Simulation summary

K₂BaInAs₂ in Pmc2₁, No. 26
functional: r2SCAN+rVV10
field gradient Vzz (Ba): 14.9 ×10²¹ V/m²
field gradient's asymmetry (Ba): 0.20
quadrupole coupling size (Ba): 85.2 MHz
highest NQR line (Ba): 42.9 MHz
field gradient Vzz (In): 4.36 ×10²¹ V/m²
field gradient's asymmetry (In): 0.97

ordered Ge₀.₅Si₀.₅O₂ in I4̄, No. 82
functional: r2SCAN meta-GGA
field gradient Vzz (O): 10.9 ×10²¹ V/m²
field gradient's asymmetry (O): 0.33
quadrupole coupling size (O): 6.77 MHz
highest NQR line (O): 1.99 MHz

Rb₂CuBrF₆ in I4/mmm, No. 139
functional: r2SCAN meta-GGA
field gradient Vzz (Rb): 0.141 ×10²¹ V/m²
field gradient's asymmetry (Rb): 0.00
quadrupole coupling size (Rb): 0.456 MHz
highest NQR line (Rb): 0.228 MHz
field gradient Vzz (Cu): -22.2 ×10²¹ V/m²
field gradient's asymmetry (Cu): 0.00

Ag₆InO₈Cl in Fm3̄m, No. 225
functional: r2SCAN meta-GGA
field gradient Vzz (Ag): -4.73 ×10²¹ V/m²
field gradient's asymmetry (Ag): 0.58
field gradient Vzz (In): 0.00 ×10²¹ V/m²
field gradient Vzz (Cl): 0.00 ×10²¹ V/m²
field gradient Vzz (O): -7.94 ×10²¹ V/m²
field gradient's asymmetry (O): 0.00

HgV₂O₂F₈ in P1̄, No. 2
functional: r2SCAN+rVV10
field gradient Vzz (V): -2.68 ×10²¹ V/m²
field gradient's asymmetry (V): 0.36
quadrupole coupling size (V): 3.37 MHz
highest NQR line (V): 0.713 MHz
field gradient Vzz (O): -1.80 ×10²¹ V/m²
field gradient's asymmetry (O): 0.13

Ca2NiPtSn4 in Amm2
functional: r2SCAN meta-GGA
field gradient Vzz (Ni): 2.00 ×10²¹ V/m²
field gradient's asymmetry (Ni): 0.35
quadrupole coupling size (Ni): 7.85 MHz
highest NQR line (Ni): 4.01 MHz

Li₃RaAs₂ in C2/m, No. 12
functional: r2SCAN meta-GGA
field gradient Vzz (Ra): -8.44 ×10²¹ V/m²
field gradient's asymmetry (Ra): 0.78

TbRu₂Ge₂ in I4/mmm, No. 139
functional: r2SCAN meta-GGA
field gradient Vzz (Ru): 4.54 ×10²¹ V/m²
field gradient's asymmetry (Ru): 0.00
quadrupole coupling size (Ru): 50.5 MHz
highest NQR line (Ru): 15.2 MHz
field gradient Vzz (Ge): 6.94 ×10²¹ V/m²
field gradient's asymmetry (Ge): 0.00

Sc₃Cu₄Sn₂Si₂ in Immm, No. 71
functional: r2SCAN meta-GGA
field gradient Vzz (Cu): -1.09 ×10²¹ V/m²
field gradient's asymmetry (Cu): 0.09
quadrupole coupling size (Cu): 5.79 MHz
highest NQR line (Cu): 2.90 MHz
field gradient Vzz (Sn): 10.2 ×10²¹ V/m²
field gradient's asymmetry (Sn): 0.56

CdAlNpO₆ in P3̄1c, No. 163
functional: r2SCAN meta-GGA
field gradient Vzz (Np): 33.0 ×10²¹ V/m²
field gradient's asymmetry (Np): 0.00
field gradient Vzz (O): -3.29 ×10²¹ V/m²
field gradient's asymmetry (O): 0.82
quadrupole coupling size (O): 2.04 MHz
highest NQR line (O): 0.555 MHz

Sc₂Ni₁₂Si₇ in P3̄, No. 147
functional: r2SCAN meta-GGA
field gradient Vzz (Sc): -1.82 ×10²¹ V/m²
field gradient's asymmetry (Sc): 0.00
quadrupole coupling size (Sc): 9.67 MHz
highest NQR line (Sc): 2.07 MHz

Zr5AuSb3 in P63/mcm
functional: r2SCAN meta-GGA
field gradient Vzz (Sb): 4.06 ×10²¹ V/m²
field gradient's asymmetry (Sb): 0.44
quadrupole coupling size (Sb): 53.3 MHz
highest NQR line (Sb): 15.5 MHz

Ti₃Ta₂C₄ in C2/m, No. 12
functional: r2SCAN meta-GGA
field gradient Vzz (Ta): -23.4 ×10²¹ V/m²
field gradient's asymmetry (Ta): 0.24
quadrupole coupling size (Ta): 1791 MHz
highest NQR line (Ta): 382 MHz

Ca₂Mn₂As₂N in I4/mmm, No. 139
functional: r2SCAN meta-GGA
field gradient Vzz (Ca): -1.37 ×10²¹ V/m²
field gradient's asymmetry (Ca): 0.00
quadrupole coupling size (Ca): 1.35 MHz
highest NQR line (Ca): 0.289 MHz
field gradient Vzz (Mn): -6.72 ×10²¹ V/m²
field gradient's asymmetry (Mn): 0.07

CaSn3O(PO4)3 in P21/m
functional: r2SCAN meta-GGA
field gradient Vzz (Ca): -5.44 ×10²¹ V/m²
field gradient's asymmetry (Ca): 0.51
quadrupole coupling size (Ca): 5.37 MHz
highest NQR line (Ca): 1.12 MHz

Cs₂Ga₂P₂S₉ in Pmn2₁, No. 31
functional: r2SCAN+rVV10
field gradient Vzz (Ga): -4.60 ×10²¹ V/m²
field gradient's asymmetry (Ga): 0.86
quadrupole coupling size (Ga): 19.0 MHz
highest NQR line (Ga): 10.6 MHz